Formula & Symmetry & Method & Remark & Formation enthalpy [eV atom⁻¹] \\
\hline
tetragonal IrMo2Al & P4/mmm & DFT (LDA) & doubtful: it includes the strain energy of another functional's geometry & -0.2 \\
tetragonal La2ScAlO6 & P4/mmm & DFT (LDA) & - & -3.7 \\